Calculated properties

CO₂ [P4₂/mnm] / HSE03 / computed band-gap energy: 1.5 eV